Calculated properties

We ran r2SCAN on SrNaSb (#216) and found that its net magnetic moment μ is 0.0 μB/atom.
When FeCrI2F2 (Pmna) is calculated with r2SCAN+U, the net magnetic moment μ is 0.0 μB/atom.
When vanadium monoselenide (VSe) (#194) is calculated with r2SCAN, the formation enthalpy is -1.1 eV/atom.
When FeBa$_2$Ge$_2$O$_7$ (#113) is calculated with r2SCAN+U, the mass density is 4.90 g cm⁻³ and the energy relative to competing phases is -20 meV atom⁻¹.
When the (113) surface of VWMo (Fmm2) is calculated with r2SCAN, the surface formation energy is 3.2 J m-2.
We ran r2SCAN on BeNaH$_3$ (#4) and found that its mass density is 1.12 g cm⁻³, its energy relative to competing phases is 7 meV atom⁻¹ and its atomisation energy per atom is 2.63 eV/atom.
We ran r2SCAN on V4MnB2P (I4/mcm) and found that its average volume per atom is 11 Å³/atom.
We ran HSE06, on r2SCAN+rVV10's cells on CsSiI$_3$ (#160) and found that its HSE06 gap pressure coefficient ∂E$_g$/∂p is -427.3 meV per GPa and its derivative of the HSE06 energy gap with respect to the logarithm of the volume is 5.40 eV.
We ran PBE on Cr3Mn4C3 (P63mc) and found that its net magnetic moment μ is 0.0 μB/atom.
We ran PET-OMATPES, in a cluster expansion on structures that the potential relaxed and DFT didn't on MoNbSr$_2$O$_6$ (#14) (pair: Mo Nb) and found that its order–disorder temperature T$_{OD}$ from a cluster expansion (CE) of ML-potential energies is 1640 K, its temperature at which the structure becomes fully disordered in a cluster expansion trained on machine-learning potential energies is 1710 K, its antisite concentration at 1000 K from a cluster expansion fitted to a machine-learned potential is 1.9 % and its ordering energy from an MLIP-based cluster expansion is 18 meV atom⁻¹.
We ran r2SCAN on C15 CaIr2 (Fd-3m) and found that its mass density is 13.21 g cm⁻³, its energy relative to competing phases is 21 meV atom⁻¹, its atomisation energy per atom is 5.97 eV/atom and its electronic density of states at the Fermi level N(E$_F$) is 0.61 per eV per atom.
We ran r2SCAN+rVV10 on Al$_2$BeS$_4$ (#121) and found that its average volume per atom is 19 Å³/atom.